Computed values

Compound; System; Method; Remark; Result
bare a-InGaZnO₄; reacted NF3 (split into NO (with O from the slab, on O), F (on In and Zn) and 2 × F (on Ga)), at a coverage of 0.86/nm²; r²SCAN on r²SCAN+rVV10 geometries; "one small patch, and a learned potential made the glass; other products may be lower"; ΔE_vac relative to the adsorbate-free surface -0.11 eV
the gas-phase dissociative electron attachment e⁻ + RhF(NH2) → Rh(NH2) + F⁻; -; B2GP-PLYP-D3(BJ)//ωB97X-D3(BJ); "not checked against measurements; a ground state's spin is unsure"; thermochemical reaction threshold ΔE(0 K) 0.83 eV
an O vacancy with 2 N in place of 2 O beside it near the interface of amorphous SiO2 on amorphous InGaZnO4; 1.3 Å into the amorphous InGaZnO4 from interface 1; HSE06; "one site in one model; the defect moves or rebonds away from this site"; "net spin magnetic moment in charge state +3 1 Bohr magnetons; maximum on-site spin moment from Hirshfeld partitioning, on N, charge state +3 0.69 Bohr magnetons"
gas-phase dissociative electron attachment e⁻ + Al(iPr)Cl → AlCl + iPr⁻; -; CCSD(T)//ωB97X-D3(BJ); not checked against measurements; thermochemical reaction threshold ΔE(0 K) 1.27 eV